DFT results

formula, symmetry, functional, remark, result, observed
Ge4HfSn2SiO16, "P1, triclinic", GGA-PBEsol, -, density 4.160 g/cm³; mean NN distance 1.764 angstrom; a-axis lattice constant 5.155 angstrom; b-axis lattice constant 7.565 angstrom; unit-cell edge length c 10.14 angstrom; mean bond length at the Si site for 4-fold coordination 1.635 angstrom, -
ScGaO3, "R3c, rhombohedral", GGA-PBEsol, -, density 5.088 g/cm³; mean NN distance 1.960 angstrom; a-axis lattice constant 5.173 angstrom; unit-cell edge length c 13.74 angstrom; mean bond length at the Sc site for 6-fold coordination 2.114 angstrom; mean bond length at the Ga site for 6-fold coordination 2.022 angstrom, -
CoAgSiGe, Pmc21, GGA-PBEsol, -, density 7.657 g/cm³; mean NN distance 2.348 angstrom; a-axis lattice constant 3.449 angstrom; b-axis lattice constant 6.307 angstrom; unit-cell edge length c 5.334 angstrom; mean bond length at the Si site for 2-fold coordination 2.279 angstrom, -
ordered SnPbPBr0.5Cl0.5, "P2/m, monoclinic", GGA-PBEsol, -, density 6.447 g/cm³; mean NN distance 2.889 angstrom; a-axis lattice constant 7.145 angstrom; b-axis lattice constant 4.156 angstrom; unit-cell edge length c 7.609 angstrom; conventional unit cell angle β 109.1 °, -
Re3MoTe8, "Pm, monoclinic", PBE+D3(BJ), -, density 9.529 g/cm³; mean NN distance 2.683 angstrom; a-axis lattice constant 6.290 angstrom; b-axis lattice constant 3.406 angstrom; unit-cell edge length c 13.63 angstrom; conventional unit cell angle β 90.16 °, -
Mn2ZrSnO6, "R3, rhombohedral", GGA-PBE, not the ground state, density 5.615 g/cm³; mean NN distance 2.077 angstrom; a-axis lattice constant 5.431 angstrom; unit-cell edge length c 14.44 angstrom; mean bond length at the Zr site for 6-fold coordination 2.124 angstrom; mean bond length at the Sn site for 6-fold coordination 2.104 angstrom, -
Ba2SnO4 (barium orthostannate), "Pbam, orthorhombic", GGA-PBE, -, density 6.261 g/cm³; mean NN distance 2.280 angstrom; a-axis lattice constant 6.493 angstrom; b-axis lattice constant 10.67 angstrom; unit-cell edge length c 3.502 angstrom; mean bond length at the Sn site for 6-fold coordination 2.187 angstrom, "Ba2SnO4 (I4/mmm): density 6.4 g/cm³ (nanostructure, experimental, nanocrystalline powder, hydrostatic in toluene)"
ordered Mg0.5Zn0.5GeTe3, "Pm, monoclinic", GGA-PBEsol, -, density 5.916 g/cm³; mean NN distance 2.772 angstrom; a-axis lattice constant 9.693 angstrom; b-axis lattice constant 4.206 angstrom; unit-cell edge length c 13.78 angstrom; conventional unit cell angle β 91.62 °, -
CaMn2Se4, Fd-3m, GGA-PBEsol, not the ground state, density 4.580 g/cm³; mean NN distance 2.601 angstrom; a-axis lattice constant 11.06 angstrom; mean bond length at the Ca site for 4-fold coordination 2.745 angstrom, -
GaLuIn2O6, "R3, rhombohedral", GGA-PBEsol, -, density 7.856 g/cm³; mean NN distance 2.052 angstrom; a-axis lattice constant 5.392 angstrom; unit-cell edge length c 14.37 angstrom; mean bond length at the In site for 6-fold coordination 2.202 angstrom; mean bond length at the Lu site for 6-fold coordination 2.199 angstrom, -
K3Ag6NbP2S12, "I222, orthorhombic", GGA-PBE, -, density 3.736 g/cm³; mean NN distance 2.388 angstrom; a-axis lattice constant 6.655 angstrom; b-axis lattice constant 8.747 angstrom; unit-cell edge length c 19.92 angstrom; mean bond length at the P site for 4-fold coordination 2.072 angstrom, -
NaLiTa2O6, R3, GGA-PBEsol, -, density 6.745 g/cm³; mean NN distance 1.986 angstrom; a-axis lattice constant 5.284 angstrom; unit-cell edge length c 14.90 angstrom; mean bond length at the Ta site for 3-fold coordination 1.920 angstrom, -
Cd2Mg8S8TeSe, Pm, GGA-PBEsol, -, density 3.018 g/cm³; mean NN distance 2.473 angstrom; a-axis lattice constant 7.083 angstrom; b-axis lattice constant 4.100 angstrom; unit-cell edge length c 16.89 angstrom; conventional unit cell angle β 98.04 °, -
PtPdAlZn, "Fmmm, orthorhombic", GGA-PBEsol, -, density 11.69 g/cm³; mean NN distance 2.650 angstrom; a-axis lattice constant 5.662 angstrom; b-axis lattice constant 6.977 angstrom; unit-cell edge length c 11.33 angstrom; mean bond length at the Zn site for 12-fold coordination 2.713 angstrom, -
ordered YGa0.5Al0.5N2, "Cm, monoclinic", GGA-PBEsol, -, density 4.784 g/cm³; mean NN distance 1.988 angstrom; a-axis lattice constant 12.44 angstrom; b-axis lattice constant 3.488 angstrom; unit-cell edge length c 6.051 angstrom; conventional unit cell angle β 119.1 °, -
Pb2Si2Ge3C, "Fmm2, orthorhombic", GGA-PBEsol, -, density 6.494 g/cm³; mean NN distance 2.205 angstrom; a-axis lattice constant 7.283 angstrom; b-axis lattice constant 8.129 angstrom; unit-cell edge length c 12.10 angstrom; mean bond length at the Ge site for 4-fold coordination 2.596 angstrom, -